We ran DFT (r2SCAN) on ReMnAl2 (P4mm) and found that its density is 9.02 g/cm³, its energy above competing phases is 114 meV/atom, its cohesive energy is 4.72 eV/atom and its states at Fermi level is 0.22 per eV per atom.